First-principles data

HgSrO2 (space group R-3m, #166) / HSE06 / calculated bandgap energy 3.8 eV
CaCoMnGe2 (space group I-4m2), (100) surface, 5.9 Å film / LDA / net spin moment 0.6 μ_B/atom
W3IrZrHf (space group R3m, #160) / PBEsol / transverse elastic wave velocity in the polycrystal 2.332 km/s / elastic-constant Debye temperature TD 300.0 K
CoNbGe (space group F-43m, #216) / SevenNet-0 (machine-learned potential) / compression modulus 155 GPa
ZnCo4(101) surface (space group I4/m, #87), film thickness 8.9 Å / r2SCAN / average nearest-neighbour interatomic distance 2.390 Å / geometric slab thickness excluding atomic radii 8.028 Å / shortest interatomic distance 2.350 Å
Mo3WSSe7 (space group Pm, #6) / HSE06 / calculated width of the largest electronic gap close to EF 1.422 eV / calculated HOMO-LUMO energy gap ΔEHL 1.422 eV
inverse spinel TiCo2O4 (space group Imma, #74), Zr on the Ti site, substitution level 1/4 / BLYP (remark: not the ground state; doubtful: it includes the strain energy of another functional's geometry) / energy of substitution -0.5 eV
Sb3AsS6, I substituting for S (site 4 of 6) in a sheet, 1 in 18 / HSE06 (remark: doubtful: it relaxed to a cell whose proportions differ from the given one's by over 8%) / calculated width of the largest electronic gap close to EF 1.119 eV / calculated HOMO-LUMO energy gap ΔEHL 0.000 eV
PdTi (space group P4/mmm, #123), Co on the Pd site, substitution level 1/16 / PBEsol / energy of substitution 0.7 eV
InPtMg, slab cut parallel to the (100) plane, thickness ≈ 14 Å / HSE06 / calculated bandgap energy 0.0 eV
FrAg2CuTeS (space group Cm) / HSE06 / cell volume per atom 37 Å³/atom
GaInAsSb(110) surface (space group P4mm, #99), film thickness 13.4 Å / r2SCAN+SOC / surface energy per unit area 0.2 J/m2
Ag4RhSc5(101) surface (space group P4/mmm, #123), film thickness 13.0 Å / PBEsol / electronic density of states near the Fermi level (within about 0.2 eV) 0.948 states/eV per atom
Ni5Ru (space group Pmmn, #59) / r2SCAN / electronic density of states near the Fermi level (within about 0.4 eV) 0.956 states/eV per atom / spin polarisation in the vicinity of the Fermi level -49.16 % / largest atomic spin magnetic moment 1.607 μB
Al2RhTa (space group P4/mmm, #123) / HSE06 / electronic density of states near the Fermi level (within about 0.4 eV) 0.236 states/eV per atom
Ti2Ni (space group I4/mcm), (101) surface, 13.2 Å film / BEEF-vdW / electronic density of states near the Fermi level (within about 0.2 eV) 1.494 states/eV per atom
Ir3Ca5O12 (space group P-62m, #189) / PBEsol / electronic density of states near the Fermi level (within about 0.4 eV) 0.531 states/eV per atom
PdPtMgGe(110) surface (space group F-43m, #216), film thickness 4.4 Å / HSE06 / calculated bandgap energy 0.0 eV
CsRb2MgBr5 (space group Immm) / PBEsol / calculated Eg (direct) 3.805 eV
BiMnSe2Br (space group Pnma, #62) / PBEsol (remark: not the ground state) / formation energy per atom -0.5 eV/atom
La2YIn3SeS5 (space group Cm) / PBEsol / formation energy per atom -1.4 eV/atom
PtPdTeSe3 (space group Pc) / PBEsol / formation energy per atom -0.3 eV/atom
Zr6BI12 (space group R-3, #148), neutral B interstitial, 38-atom cell, chemical potentials of the pure elements / r2SCAN+SOC (remark: doubtful: it includes the strain energy of another functional's geometry) / formation energy E_f 1.1 eV
AlCu5Ni2Pt2(100) surface (space group C2, #5), film thickness 6.3 Å / r2SCAN+rVV10 / electron work function 5.1 eV